Simulation summary

[CCSD(T)//PBE0-D3(BJ)] gas-phase reaction MoO2(Me-amd)2 + H2 → MoO2H(Me-amd) + HMe-amd, Me-amd: N,N'-dimethylacetamidinato (remark: not checked against measurements): reaction enthalpy at 298 K = 80.6 kJ/mol
[transition-state theory on r2SCAN+rVV10] single Co adatom on Mo(110) covered by one pseudomorphic Pd layer (remark: not checked against measurements; the added element's arrangement is assumed): rate per path of hopping in the easiest direction (25 °C) = 2e+06 s⁻¹, rate per path of hopping in the easiest direction (100 °C) = 3.4e+07 s⁻¹, rate per path of hopping in the easiest direction (250 °C) = 8.7e+08 s⁻¹, rate per path of hopping in the easiest direction (400 °C) = 5.3e+09 s⁻¹
[r2SCAN+rVV10] bare C54-TiSi2(001), reaction Hf(OtBu)4 → Hf(OtBu)3* + OtBu* (Hf(OtBu)4 = tetrakis(tert-butoxo)hafnium), 1.57 nm² cell (remark: this method missed its lab check on barriers; the saddle may be that of another motion; the slab has a lower form): activation barrier (from the adsorbed state) = 0.82 eV, transition-state energy (relative to the separated reactants) = -2.72 eV
[LAK on r2SCAN geometries] amorphous indium gallium zinc oxide with an atomic ratio of In:Ga:Zn = 1:3:2, O atom (bonded to 2 Ga and 1 Zn; 2.59 Å from the defect) at an O vacancy holding one H (charge +1; as H on metal; the missing O was bonded to 3 Ga; nearest metals Ga at 1.7 Å, Ga at 2.0 Å, Ga at 2.2 Å, Ga at 3.5 Å and Ga at 3.5 Å) (remark: such values missed their lab check; a learned potential made the glass): quadrupole coupling C_Q of ¹⁷O = 5.63 MHz
[transition-state theory on r2SCAN+rVV10] amorphous Si3N4 with surface densities of 4.3 NH2 and 4.3 NH per nm², reaction [C5HF6O2]* + Hf(NMe2)4 → NMe2* + [C5HF6O2]Hf(NMe2)3 (Hf(NMe2)4 = tetrakis(dimethylamido)hafnium) at a full inhibitor layer of hexafluoroacetylacetone (enol) (bound by Hhfac + NH2* → C5HO2F6* + NH3; 1.7 per nm²), less one molecule per cell,, supercell area 1.16 nm², p_gas = 10 Pa (remark: not checked against measurements; from a constrained structure, not a true saddle; its edge-sharing tetrahedra may be unusually reactive; one patch of a glass that a learned potential made; the slab has a lower form; with estimated vibrations): log10 of the prefactor of the reaction from the adsorbed state in s⁻¹ (250 °C) = 10.7, log10 of the rate constant of the reaction from the adsorbed state in s⁻¹ (250 °C) = -12.7
[DFT-r2SCAN] Ag [Fm-3m], suspended 1.31 nm diameter [100]-oriented nanowire, 32 atoms per unit cell: density of states at the Fermi level = 0.330 states/(eV atom)
[DFT-HSE06] V_O in a-In-Ga-Zn-O (In:Ga:Zn = 2:3:1), O environment 1In + 2Ga, 10-site mean, E_F at the conduction band edge, with respect to ½O2 (remark: a learned potential made the glass; not checked against measurements): formation energy (charge +2) = 3.50 eV
[DFT-r2SCAN] Si [Fd-3m], interstitial Fe at the coherent twin boundary on (111), charge 0: magnetic moment of Fe (on the lowest site in the fault) = 1.68 μB, magnetic moment of Fe (far from the fault) = 1.93 μB
[RPBE] diffusion of the Ni_i defect along the Σ = 5 (310)[001] symmetric tilt CSL boundary in NiAl of the CsCl structure type (remark: not checked against measurements): segregation energy from the same defect in bulk NiAl (negative if bound) = -3.33 eV
[DFT-HSE06] amorphous indium gallium zinc oxide with an atomic ratio of In:Ga:Zn = 1:3:6, O vacancy (charge +1; the missing O was bonded to 1 Ga and 2 Zn; nearest metals Ga at 1.6 Å, Zn at 1.7 Å, Zn at 2.6 Å, Ga at 3.0 Å and Zn at 3.7 Å) (remark: not checked against measurements; a learned potential made the glass): energy relative to the mean of the two neighbouring charge states (positive if this form is never stable) = 0.52 eV
[PBE0-D3(BJ)] the gas-phase reaction As(OiPr)3 → As(OiPr)2 + OiPr: As-O distance to the leaving ligand in the reactant = 1.791 Å, total Wiberg-Mayer bond order to the leaving ligand = 0.78, relaxed force constant of the bond that breaks = 321 N/m, Bader charge on the leaving ligand in the reactant = -0.61 e, electronic dissociation energy to unrelaxed fragments = 336 kJ/mol
[LAK on r2SCAN geometries] amorphous indium gallium zinc oxide with an atomic ratio of In:Ga:Zn = 2:1:2, O atom (bonded to 2 In and 1 Ga; to 2 In, 1 Ga and 1 Zn without the defect; 3.05 Å from the defect) at interstitial H (charge -1; as a hydroxyl; nearest metals Zn at 2.5 Å, In at 2.6 Å, Ga at 2.6 Å, Zn at 2.6 Å and Zn at 2.7 Å) (remark: such values missed their lab check; a learned potential made the glass; it may ionize in a larger cell; metals trap two of the electrons, and in HSE06 such forms are almost never as stable as charge +1): quadrupole coupling C_Q of ¹⁷O = 4.24 MHz